Simulation summary

* (11$\bar{2}$0)-oriented rhombohedral Cd$_{3}$ZnS$_{2}$Se$_{2}$ surface (space group R3m), 4.1 Å slab: PBE+D3 calculated smallest direct gap 2.443 eV
* (001)-oriented K2NiF4-type Ba$_{2}$ZrO$_{4}$ surface, 20.2 Å slab: HSE06@PBE calculated smallest direct gap 4.343 eV
* (100)-oriented β-Ga$_{2}$O$_{3}$ surface, 12.1 Å slab: PBE0@PBE calculated smallest direct gap 4.436 eV; vs experiment: bulk Ga2O3 (β, C2/m): smallest direct gap = 4.9 eV (ARPES)
* Te2Se (space group C2), (100) surface, 14.4 Å film: HSE03 calculated smallest direct gap 0.809 eV
* GeSi3 (space group Imm2): HSE06@PBE calculated smallest direct gap 1.133 eV
* cubic Na$_{2}$PtH$_{6}$ (space group Fm$\bar{3}$m): PBEsol calculated smallest direct gap 4.168 eV
* trigonal LaYO$_{3}$ (space group P3m1): HSE06@PBE calculated smallest direct gap 6.271 eV
* orthorhombic Sb$_{2}$Se$_{3}$ (space group Pnma), 2D sheet, 2-layer-thick film: LDA calculated smallest direct gap 0.850 eV; vs experiment: bulk Sb2Se3 (orthorhombic, Pnma): smallest direct gap = 1.17 eV (298 K)
* (11$\bar{2}$0)-oriented rhombohedral In$_{4}$NP$_{3}$ surface (space group R3m), 4.1 Å slab: PBE calculated smallest direct gap 1.569 eV
* (11$\bar{2}$0)-oriented rhombohedral CdZnS$_{2}$ surface (space group R3m), 5.9 Å slab: HSE06 calculated smallest direct gap 3.155 eV
* trigonal ScIn$_{2}$Al$_{3}$N$_{6}$ (space group P31m): PBE calculated smallest direct gap 2.393 eV
* (10$\bar{1}$0)-oriented trigonal In$_{3}$AlGa$_{2}$N$_{6}$ surface (space group P31m), 15.2 Å slab: r2SCAN calculated smallest direct gap 0.992 eV
* tetragonal Mg$_{3}$ZnO$_{4}$ (space group P4/mmm): r2SCANh calculated smallest direct gap 5.244 eV
* monoclinic Cd$_{2}$HgCl$_{6}$ (space group C2/m): HSE06@PBE calculated smallest direct gap 4.022 eV
* CsCl-type CsH (space group Pm$\bar{3}$m): LDA calculated smallest direct gap 2.495 eV; vs experiment: CsH (Fm-3m): band gap = 4.4 eV (at zero pressure)
* monoclinic Si$_{2}$GeN$_{4}$ (space group P2$_{1}$/m): HSE06@PBE calculated smallest direct gap 5.370 eV